Calculated properties

Task: estimate the r2SCAN meta-GGA result for GaS5Sc6 [C2/m].
Answer: 450 nm reflectance 39 %, 550 nm reflectance 46 %, 633 nm reflectance 46 % and 650 nm reflectance 45 %

Q: What does r2SCAN meta-GGA give for InS4Ta2 [Imm2]?
A: The absolute value of eQV_zz/h at the tantalum nucleus is 706 MHz and the maximum tantalum nuclear quadrupole resonance (NQR) frequency is 151 MHz.

Q: What does r2SCAN meta-GGA give for CuNbSi [P4/nmm]?
A: The absolute value of eQV_zz/h at the copper nucleus is 1.79 MHz, the maximum copper nuclear quadrupole resonance (NQR) frequency is 0.895 MHz, the electric field gradient Vzz at Si is 0.32 ×10²¹ V/m² and the electric field gradient asymmetry η at the silicon nucleus is 0.00.

Q: What does r2SCAN+rVV10 give for Ag2BaSb2Sn [P-3m1]?
A: The electric field gradient Vzz at Ba is 1.50 ×10²¹ V/m², the electric field gradient asymmetry η at the barium nucleus is 0.00, the absolute value of eQV_zz/h at the barium nucleus is 8.54 MHz, the maximum barium nuclear quadrupole resonance (NQR) frequency is 4.27 MHz, the electric field gradient Vzz at Ag is 8.14 ×10²¹ V/m² and the electric field gradient asymmetry η at the silver nucleus is 0.00.

Q: What does r2SCAN meta-GGA give for BaCrCuS3 [P21/m]?
A: The second-order elastic constant C46 is -1.0 GPa.

Task: estimate the r2SCAN meta-GGA result for Ba2Au3GaGe4 [P-4m2].
Answer: average Bader volume per Ba atom 25.2 Å^3, average Bader volume per Au atom 25.5 Å^3, average Bader volume per Ga atom 19.1 Å^3 and average Bader volume per Ge atom 20.2 Å^3

Task: estimate the HSE06 hybrid DFT result for Pd2RhS4 [Imma].
Answer: calculated band-gap energy 0.00 eV

Q: What does r2SCAN meta-GGA give for Rh4Sn13Sr3 [Pm-3n]?
A: The Sr 4d PDOS at EF (states/eV/Sr atom) is 0.31, the Rh 4d PDOS at EF (states/eV/Rh atom) is 0.35, the Sn 5s PDOS at EF (states/eV/Sn atom) is 0.084 and the Sn 5p PDOS at EF (states/eV/Sn atom) is 0.43.